Pt6NbMg (#123) | r2SCAN meta-GGA | energy of formation: -0.73 eV/atom
SrRa2S3 (#164) | r2SCAN+rVV10 | energy of formation: -2.33 eV/atom
SrPt2SbAs (P4/nmm) | r2SCAN meta-GGA | energy of formation: -0.88 eV/atom
SnAu2Y (#225) | r2SCAN meta-GGA | energy of formation: -0.70 eV/atom